freestanding (001)-oriented HfO2 thin film 6 cation layers thick, cut from the ferroelectric orthorhombic Pca2_1 phase, polar direction [001], HF taken up on top and bottom (1 each per 26 Å² cell), faces identified by the polarization of the freshly cut slab by r²SCAN+rVV10 (remark: not checked against measurements; the film left that phase as it relaxed, and what it became depends on the search) => effective coordination number in cation layer 1 (counted from the polarization's positive face) 6.0, effective coordination number in cation layer 2 (counted from the polarization's positive face) 6.8, effective coordination number in cation layer 3 (counted from the polarization's positive face) 6.7, effective coordination number in cation layer 4 (counted from the polarization's positive face) 6.7, effective coordination number in cation layer 5 (counted from the polarization's positive face) 6.7, effective coordination number in cation layer 6 (counted from the polarization's positive face) 6.0
the gas-phase ion-pair formation e⁻ + GeMe2(iPr) → GeMe2⁻ + iPr⁺ + e⁻ by PBE0-D3(BJ)//ωB97X-D3(BJ) (remark: not checked against measurements) => thermochemical threshold energy at 0 K 8.57 eV
gas-phase reaction Ti(OMe)3(OiPr) → Ti(OMe)2(OiPr) + OMe by ωB97M(2)//PBE0-D3(BJ) (remark: not checked against measurements) => bond dissociation enthalpy at 298 K 392.3 kJ/mol
amorphous InGaZnO4, O atom (of a hydroxyl; neighbours Zn at 2.00 Å (which has 4 O), Zn at 2.15 Å (4 O), In at 2.18 Å (6 O); H at 0.979 Å; 0.98 Å from the defect) at interstitial H (charge +1; as a hydroxyl; nearest metals Zn at 2.5 Å, Zn at 2.5 Å, In at 2.6 Å, Zn at 2.7 Å and Ga at 3.1 Å), 1 eV line broadening, absolute energy scale set by the measured peak of ZnO by r²SCAN with half a core hole (remark: not checked against measurements; a learned potential made the glass; includes a lasting rearrangement of the glass) => peak cross-section of the O K-edge absorption (1st of 2 peaks) 0.63 Mb, peak cross-section of the O K-edge absorption (2nd of 2 peaks) 1.47 Mb
4H-silicon carbide, magnesium incorporated on the carbon sublattice (Mg_C), neutral defect at the C k site of the 4H polytype, off-site Mg after relaxation (similar to a vacancy–interstitial pair), isotropic average by PBEsol (partly with r²SCAN force constants) + T-matrix and Boltzmann transport (remark: the same calculation in r2SCAN missed its lab check; from a small supercell, whose images affect the defect strongly) => threshold defect concentration (lowering the lattice thermal conductivity at 300 K by 10%) 2e+18 cm⁻³, threshold defect concentration (lowering the lattice thermal conductivity at 300 K by 50%) 3.4e+19 cm⁻³
the gas-phase reaction Bi(hmds)3 → Bi(hmds)2 + hmds, hmds: bis(trimethylsilyl)amido by r²SCAN-D4//PBE0-D3(BJ) (remark: not checked against measurements) => bond dissociation enthalpy at 298 K 209.5 kJ/mol
Si0.5Ge0.5(100), with OH on each dimer's Si and H on its Ge, on alternate sides of the row, after replacing 3.3 OH per nm² by F, removal of one surface atom as SiF(g), periodic surface cell, 1.23 nm² in area by r²SCAN+rVV10 (remark: not checked against measurements; an upper bound; one random arrangement of the alloy) => removal energy (at the easiest site found, with any ligands taken from the surface) 5.71 eV
amorphous TiO2 with 4.1 OH sites per square nanometer on which Ru(dmbd)(CO)3 has released CO to leave adsorbed Ru(dmbd)(CO)2, H2 adsorbed, 1.46 nm² of surface per supercell by transition-state theory on HSE06-D3(BJ)//r²SCAN+rVV10 (remark: not checked against measurements; one patch of a glass that a learned potential made) => Arrhenius activation energy of molecular desorption (250 °C) 0.19 eV, log10 of the rate constant of molecular desorption in s⁻¹ (150 °C) 11.3, log10 of the rate constant of molecular desorption in s⁻¹ (250 °C) 11.7, log10 of the rate constant of molecular desorption in s⁻¹ (350 °C) 12.0, log10 of the rate constant of molecular desorption in s⁻¹ (450 °C) 12.2